SevenNet-0 (machine-learned potential) predicts that Hg3Zn2Se2Te3 (Imm2, No. 44) has a formation energy of -0.35 eV/atom. r2SCAN predicts that zinc-blende SiGe (+2.25% uniaxial strain along [110]) has a lowest optical phonon at the zone centre (negative if imaginary) of 404.0 cm⁻¹, a mean lattice thermal conductivity at 300 K of 117.7 W/(m K) and a mean lattice thermal conductivity at 300 K with a single isotope of each element of 178.8 W/(m K).